r2SCAN run on MgZrPd2Ag2In2 (P-4m2) finished: average QTAIM atomic volume of Mg = 6.1 Å^3, average QTAIM atomic volume of Zr = 14.2 Å^3, average QTAIM atomic volume of Pd = 22.4 Å^3, average QTAIM atomic volume of Ag = 21.0 Å^3, average QTAIM atomic volume of In = 19.2 Å^3
r2SCAN+rVV10 run on (H3S)(BF4) (P-1) finished: electron DOS mass mde = 3.4 m_0, effective density of states at the conduction band edge at 300 K = 1.6e+20 per cm³, energy distance from the lowest conduction band to the next = 0.24 eV, effective mass (holes) = 5.0 m_0, density-of-states mass md* for holes = 6.6 m_0, valence band effective density of states Nv at 300 K = 4.3e+20 per cm³
r2SCAN with spin–orbit coupling run on PoS2 (C2/m) finished: spin splitting of the valence band = 0.00 meV, k-linear spin-splitting coefficient of the valence band = 0.00 eV Å, spin-orbit-induced spin splitting in the conduction band = 0.00 meV, SOC-induced spin-splitting parameter α (conduction band) = 0.00 eV Å
r2SCAN run on MgPt6Ge (P4/mmm) finished: ε″ (interband, 3 eV) = 18, ε″ (interband, 5 eV) = 7.5
r2SCAN+rVV10 run on Y4As2PTe (P2/m) finished: 4d orbital population per Y atom (occupied states) = 2.0, 4s orbital population per As atom (occupied states) = 1.5, band center ε_4s − EF of occupied As states = -11.14 eV, 4p orbital population per As atom (occupied states) = 4.0, band center ε_4p − EF of occupied As states = -3.03 eV, 3p orbital population per P atom (occupied states) = 4.1
r2SCAN run on pseudo-scheelite caesium perrhenate finished: bulk modulus B0 = 16 GPa
r2SCAN+rVV10 run on Y5InSe4 (I4/m) finished: resistivity–mean free path product along the worst axis = 26.8 ×10⁻¹⁶ Ω m²
r2SCAN run on La2GaGe2 (C2/m) (remark: metallic, and in good metals electrons carry most of the heat) finished: ratio of bulk to shear moduli (K/G) = 1.54, longitudinal sound velocity = 4.36 km s⁻¹, shear wave velocity = 2.57 km s⁻¹, Debye sound velocity vD = 2.85 km s⁻¹, TD = 289 K, minimum lattice thermal conductivity κ_min = 0.61 W/mK